Computed values

## α-Al2O3 [R-3c], C on Al's site next to Si on Al's site, charge -1, C1 symmetry, local vibrational mode: the 2nd highest of 5
DFT (r2SCAN) results
remark: its lab check passed, but had no case like this
harmonic wavenumber: 1056 cm⁻¹
harmonic LVM frequency (defect carbon as ¹³C instead of ¹²C): 1055 cm⁻¹
harmonic wavenumber for ²⁸Si → ³⁰Si isotopic substitution at the Si atom of the defect: 1043 cm⁻¹

## the reaction CH3CH2I* → CH3CHI* + H* on Ru(0001) precovered with 0.6 cymene per nm², 1.59 nm² cell, cymene: p-cymene
RPBE//rev-vdW-DF2 results
remark: only an estimate, as no saddle converged; further bonds break past the saddle; the top lies below the separated reactants or products
activation barrier relative to the adsorbed reactant: 0.72 eV
reverse E_a relative to isolated adsorbed products: -1.05 eV